Computed values

[LDA] InAsS (Pnma): net magnetic moment μ = 0.00 Bohr magnetons per atom
[Boltzmann equation in r²SCAN, with Mg's mass set to 200.6] MgHg2Te3 (Cc), temperature: 300, mass of: Mg, mass: 200.6: average lattice thermal conductivity at room temperature (BTE, r2SCAN) with the atomic mass of one element changed = 0.74 W/(m·K), phonon thermal conductivity κph in the highest-κ direction at room temperature, from the Boltzmann equation with r2SCAN and a modified mass for one element = 0.79 W/(m·K), minimum over directions of the lattice thermal conductivity κl at room temperature from r2SCAN Boltzmann transport with mass substitution on one element = 0.71 W/(m·K), lattice thermal conductivity anisotropy κ_max/κ_min at room temperature with one element's mass changed (BTE, r2SCAN) = 1.11, r2SCAN BTE isotope-pure κph at room temperature, averaged over directions, with one element assigned a different mass = 0.74 W/(m·K), average frequency-normalised phonon broadening at room temperature from Boltzmann transport in r2SCAN with a modified mass for one element = 5.30 %
[Boltzmann equation in the hybrid HSE06] FeAs2O6 (P-31m): coherence (tunnelling) conductivity normalised to total κL at room temperature (HSE06 + BTE) = 1.52 %, average frequency-normalised phonon broadening at room temperature at the HSE06 level = 1.0 %
[r2SCAN] BaY2O4 (Pnma): Debye velocity vD = 3.69 km/s, highest acoustic velocity v_max over all propagation directions = 6.74 km/s, minimum sound velocity over all directions = 3.13 km/s, acoustic impedance Z (polycrystal) = 34.7 MRayl, minimum lattice thermal conductivity at room temperature (Cahill model) = 0.98 W/(m·K)
[Meep, on r²SCAN] HfZnAl2 (P4/mmm): polarization extinction ratio (PER) of the wire grid at 365 nm = 32.0 dB, wire-grid transmittance T at λ = 365 nm = 66 %
[r2SCAN] ordered Mg0.75Zn0.25O (Cm): heat of formation = -2.56 eV atom⁻¹
[r2SCAN] Sc6SbSe3 (P2_1/m): volume per atom = 22.4 A^3/atom
[r2SCAN] Mn2Ga3 (P4/m): theoretical density = 7.35 g/cm³, energy relative to competing phases = 28 meV atom⁻¹, cohesive energy (E_coh) = 3.17 eV atom⁻¹, electronic density of states at the Fermi level N(EF) = 0.30 per eV per atom
[HSE06] corundum-type Mg4Ta2O9 (P-3c1): calculated smallest direct gap = 5.97 eV
[r2SCAN] ScPdZn (Cmcm), (011) facet: specific surface energy = 1.40 J m-2
[r2SCAN] Y2ThNi (Pnma): calculated electronic band gap = 0.00 eV
[derived from displacements and Berry phases for the dielectric response (r²SCAN+U)] CuNiMnO4 (P4322): lowest polar phonon frequency = 65 cm^-1
[r2SCAN] Ti5CN4 (R-3m): theoretical density = 5.31 g/cm³, energy relative to competing phases = 11 meV atom⁻¹, cohesive energy (E_coh) = 6.78 eV atom⁻¹, electronic density of states at the Fermi level N(EF) = 0.39 per eV per atom
[r²SCAN+U, with HSE06's ε∞] CaCu3Sn4O12 (Im-3): total (electronic + ionic) dielectric constant = 18.9
[the Bethe-Salpeter equation (on r²SCAN's bands, from G0W0's gap)] Mg4Ta6O19 (I23): calculated E_opt (lowest bright exciton, QP gap from G0W0) = 4.36 eV
[r2SCAN] MgCr2S4 (Fd-3m) (remark: without scattering by spins): lattice thermal conductivity along the a axis at room temperature from the Boltzmann transport equation with r2SCAN = 20.85 W/(m·K), lattice thermal cond. κ_latt ∥ b (T = 300 K, r2SCAN, Boltzmann eq.) = 20.85 W/(m·K), lattice thermal conductivity along the c axis at room temperature (BTE, r2SCAN) = 20.85 W/(m·K), Tr(κL)/3 of the isotopically pure material at room temperature (BTE, r2SCAN functional) = 21.26 W/(m·K), κL along the highest-κ direction at room temperature (r2SCAN, BTE) = 20.85 W/(m·K)
[r2SCAN] Mg2Pd3In (R-3m), (01-12) facet: E_vac − EF = 3.93 eV
[derived from AMSET without the carriers' screening of phonons (r²SCAN's bands fitted to HSE06's, with spin-orbit coupling), and from the phonons' Boltzmann equation (r²SCAN)] La4In4O11 (P1): ZT_max (n-type, T = 900 K, κph scaled from 300 K) = 0.217
[HSE06] In2HfS3 (P21/m): calculated smallest direct gap = 0.79 eV
[r2SCAN] CaC6 (P6_3/mmc): shear elastic modulus = 110 GPa, E = 271 GPa
[r2SCAN] Ir2NbAl (Fm-3m): volume per atom = 15.3 A^3/atom
[the Bethe-Salpeter equation (on r²SCAN's bands)] NaSi2N3 (Cmc21), gap: HSE06: lowest singlet exciton binding energy from the Bethe–Salpeter equation = 0.367 eV, E(first non-dark singlet) − E(S1) = 0.000 meV
[r²SCAN+rVV10] zincblende GaN (F-43m): maximum acousto-optic figure of merit M2 for longitudinal waves = 4.79 10⁻¹⁵ s³/kg, maximum n⁷p²/(ρv) for Brillouin scattering = 164.5 10⁻⁹ m² s/kg, pressure coefficient of the mean refractive index = -4.98 10⁻³ per GPa, maximum stress-optic constant C = 4.80 per TPa
[perturbation theory (r²SCAN)] CdBeSe2 (I-42d): electronic dielectric constant supplied to AMSET = 6.1